Simulation summary

HI(ads) → H(ads) + I(ads) on Ru(0001) at 11.8 nm⁻² F precoverage, surface cell area 1.02 nm²
functional: RPBE//rev-vdW-DF2
remark: any barrier to entering the layer is left out
E$_{TS}$ relative to the gas-phase reactant: 1.06 eV

the reaction CH3OH* → CH3O* + H* on Ir(211) precovered with 12.8 F per nm², 1.09 nm² cell
functional: RPBE//rev-vdW-DF2
remark: the barrier may be far too high, as the path may not begin at the reactant's lowest pose; any barrier to entering the layer is left out
E$_{TS}$ relative to the gas-phase reactant: 1.28 eV